Simulation summary

compound & system & method & remark & result \\
\hline
noncentrosymmetric orthorhombic Pca2₁ polymorph of ZrO$_{2}$ & film orientation (111), biaxial strain -1%, domain state: single, tensor axes: 1 = long axis, 3 = P direction from the fluorite reference & r2SCAN+rVV10 & - & frozen-ion piezoelectric constant e33 0.66 C/m²; e33 − e33^(0), with e33^(0) the clamped-ion term -2.54 C/m²; elastic stiffness coefficient C33, clamped-ion contribution 432 GPa \\
wurtzite GaN with Sc on 41.7% of the cation sites & (0001) film at +3% biaxial strain, one quasi-random Ga28Sc20N48 cell, single domain & r2SCAN+rVV10 & - & frozen-ion piezoelectric constant e33 -0.63 C/m²; e33 − e33^(0), with e33^(0) the clamped-ion term 3.99 C/m²; elastic stiffness coefficient C33, clamped-ion contribution 310 GPa \\
polar orthorhombic (Pca21) Hf$_{0.5}$Zr$_{0.5}$O$_{2}$ with Y on 12.5% of the cation sites and W on 6.25% of the cation sites & unstressed, one Hf$_{13}$Zr$_{13}$Y$_{4}$W$_{2}$O$_{64}$ special quasi-random structure, single-domain, long axis labelled 1, positive 3 along the polarization relative to the fluorite parent phase & r2SCAN+rVV10 & - & frozen-ion piezoelectric constant e33 0.61 C/m²; e33 − e33^(0), with e33^(0) the clamped-ion term -2.38 C/m²; elastic stiffness coefficient C33, clamped-ion contribution 431 GPa \\
Pca21 Y:HfO$_{2}$ (12.5% Y on the cation sublattice, 3.12% compensating V_O on the O sublattice, dopants filling adjacent (001) cation planes in sequence) & zero stress, Hf$_{28}$Y$_{4}$O$_{62}$ supercell, single domain, axis 1 ∥ long axis, axis 3 ∥ P (fluorite reference) & r2SCAN+rVV10 & a more distorted form of the stress-free polar phase is lower & frozen-ion piezoelectric constant e33 0.53 C/m²; e33 − e33^(0), with e33^(0) the clamped-ion term -1.66 C/m²; elastic stiffness coefficient C33, clamped-ion contribution 441 GPa \\
Gd-doped polar orthorhombic Hf$_{0.5}$Zr$_{0.5}$O$_{2}$ (Pca2₁) with Gd on 6.25% of cation sites and charge-compensating vacancies on 1.56% of O sites & (001)-oriented film, ε = -3% (biaxial), one Hf$_{15}$Zr$_{15}$Gd$_{2}$O$_{63}$ special quasirandom structure, monodomain, x1 along the long cell axis, x3 along P referenced to fluorite & r2SCAN+rVV10 & functionals disagree widely & frozen-ion piezoelectric constant e33 0.66 C/m²; e33 − e33^(0), with e33^(0) the clamped-ion term -1.48 C/m² \\
polar orthorhombic ZrO$_{2}$ containing Ce on 12.5% of the cation sites in a planar arrangement, adjacent cation planes normal to the b axis being filled in turn & zero stress, Zr$_{28}$Ce$_{4}$O$_{64}$ supercell, single domain, axis 1 ∥ long axis, axis 3 ∥ P (fluorite reference) & r2SCAN+rVV10 & - & frozen-ion piezoelectric constant e33 0.64 C/m²; e33 − e33^(0), with e33^(0) the clamped-ion term -2.66 C/m²; elastic stiffness coefficient C33, clamped-ion contribution 415 GPa \\
wurtzite-type AlN with calcium substituted on 16.7% and titanium on 16.7% of the cation sites & (0001) film, +1% biaxial strain, one Al$_{32}$Ca$_{8}$Ti$_{8}$N$_{48}$ SQS, single-domain & r2SCAN+rVV10 & - & frozen-ion piezoelectric constant e33 -0.54 C/m²; e33 − e33^(0), with e33^(0) the clamped-ion term 2.24 C/m²; elastic stiffness coefficient C33, clamped-ion contribution 364 GPa \\
wurtzite-type GaN with magnesium substituted on 16.7% and zirconium on 16.7% of the cation sites & (0001) film, -2% biaxial strain, one Ga$_{32}$Mg$_{8}$Zr$_{8}$N$_{48}$ SQS, single-domain & r2SCAN+rVV10 & - & frozen-ion piezoelectric constant e33 -0.90 C/m²; e33 − e33^(0), with e33^(0) the clamped-ion term 2.16 C/m²; elastic stiffness coefficient C33, clamped-ion contribution 409 GPa \\